A substitutional tin impurity at the gallium site (Sn_Ga) (site 3 of 7) in InGa7Te3Se5 [#156] (substituted fraction x = 1/21) was studied in rVV10 (remark: doubtful), where its total spin moment per cell equals 0.241 μB and its max. atomic spin moment m_s equals 0.039 μB.

Within HSE06, IrIn2BiO8(0 1 0) [#65] (film thickness 10.4 Å) (remark: not the ground state) is found to have an E_surf of 0.54 J m⁻².

Within LDA, a substitutional chlorine impurity at the selenium site (Cl_Se) in PtBi2Se [#166] (substituted fraction x = 1/7) (remark: doubtful: it includes the strain energy of another functional's geometry) is found to have a ΔE_sub of -0.95 eV.

The (11-20) surface of delafossite CuAlO2 [R-3m] (10.0 Å film) was studied in r2SCAN+D3(BJ), where its E_surf equals 1.83 J m⁻².

C15 NbCo2 was studied in HSEsol, where its average DOS within approximately ±0.4 eV of the Fermi level equals 0.892 states/eV per atom.

Mo4S6TeSe [#1] was studied in HSE06+D3, where its mean bond length at the Se site for 3-fold coordination equals 2.508 Å.

Within MS1, the (110) surface of Ba2AuP [Fm-3m] (11.0 Å film) (remark: doubtful: it includes the strain energy of another functional's geometry) is found to have an E_surf of 0.48 J m⁻².

Within PBEsol, a neutral silver vacancy (V_Ag) in Pd2AgSn [#123] (32-site supercell, all Δμ = 0 relative to the elemental phases) is found to have an E_f of 0.70 eV.